Calculated properties

1. O₂ adsorbed on GaN(101̄0) with one NH₂ on each top Ga and one H on each top N, coverage 1.01 per nm², intact: r2SCAN+rVV10 shortest nonbonded distance from adsorbate O to surface H 2.45 Å, largest change in O-O bond length on adsorption 0.002 Å